Calculated properties

A (110) slab of Sr2V3O8 (C2/m) (outermost layer O, subsurface O and SrV, from the bulk band edges) was studied in r²SCAN+U, where its electron affinity (EA) equals 3.28 eV.